DFT results

scalar-relativistic r²SCAN run on an isolated pair of neutral Sc and Rh atoms, lowest electronic state found finished: highest occupied orbital energy (0.6 Å apart) = -3.08 eV, highest occupied orbital energy (0.7 Å apart) = -3.77 eV, highest occupied orbital energy (0.8 Å apart) = -3.99 eV, highest occupied orbital energy (0.9 Å apart) = -3.88 eV, highest occupied orbital energy (1 Å apart) = -3.71 eV, highest occupied orbital energy (1.1 Å apart) = -3.57 eV
scalar-relativistic r²SCAN run on isolated neutral Na–Ag atom pair, lowest-lying electronic state obtained finished: highest occupied orbital energy (0.5 Å apart) = -5.49 eV, highest occupied orbital energy (0.6 Å apart) = -6.31 eV, highest occupied orbital energy (0.7 Å apart) = -5.00 eV, highest occupied orbital energy (0.8 Å apart) = -4.30 eV, highest occupied orbital energy (0.9 Å apart) = -3.75 eV, highest occupied orbital energy (1 Å apart) = -3.37 eV
scalar-relativistic r²SCAN run on isolated neutral Be–W atom pair, lowest-lying electronic state obtained finished: highest occupied orbital energy (0.15 Å apart) = -5.26 eV, highest occupied orbital energy (0.2 Å apart) = -4.87 eV, highest occupied orbital energy (0.25 Å apart) = -5.95 eV, highest occupied orbital energy (0.3 Å apart) = -6.11 eV, highest occupied orbital energy (0.35 Å apart) = -6.27 eV, highest occupied orbital energy (0.4 Å apart) = -5.93 eV
scalar-relativistic r²SCAN run on isolated neutral Te–Au atom pair, lowest-lying electronic state obtained finished: highest occupied orbital energy (1.5 Å apart) = -5.21 eV, highest occupied orbital energy (1.6 Å apart) = -5.12 eV, highest occupied orbital energy (1.8 Å apart) = -5.07 eV, highest occupied orbital energy (2 Å apart) = -5.10 eV, highest occupied orbital energy (2.2 Å apart) = -5.17 eV, highest occupied orbital energy (2.4 Å apart) = -5.25 eV
scalar-relativistic r²SCAN run on isolated neutral Ne–P atom pair, lowest-lying electronic state obtained finished: highest occupied orbital energy (1.4 Å apart) = -4.04 eV, highest occupied orbital energy (1.5 Å apart) = -4.17 eV, highest occupied orbital energy (1.6 Å apart) = -4.28 eV, highest occupied orbital energy (1.8 Å apart) = -4.29 eV, highest occupied orbital energy (2 Å apart) = -5.09 eV, highest occupied orbital energy (2.2 Å apart) = -5.68 eV
scalar-relativistic r²SCAN run on isolated neutral O–In atom pair, lowest-lying electronic state obtained finished: highest occupied orbital energy (1.8 Å apart) = -6.47 eV
scalar-relativistic r²SCAN run on isolated neutral Ar–Zn atom pair, lowest-lying electronic state obtained finished: highest occupied orbital energy (0.2 Å apart) = -4.15 eV, highest occupied orbital energy (0.25 Å apart) = -5.16 eV, highest occupied orbital energy (0.3 Å apart) = -4.59 eV, highest occupied orbital energy (0.35 Å apart) = -4.19 eV, highest occupied orbital energy (0.4 Å apart) = -3.68 eV, highest occupied orbital energy (0.45 Å apart) = -4.17 eV
scalar-relativistic r²SCAN run on isolated neutral Na–Nb atom pair, lowest-lying electronic state obtained finished: highest occupied orbital energy (0.2 Å apart) = -3.29 eV, highest occupied orbital energy (0.25 Å apart) = -2.08 eV, highest occupied orbital energy (0.3 Å apart) = -2.76 eV, highest occupied orbital energy (0.35 Å apart) = -2.86 eV, highest occupied orbital energy (0.4 Å apart) = -2.81 eV, highest occupied orbital energy (0.45 Å apart) = -2.71 eV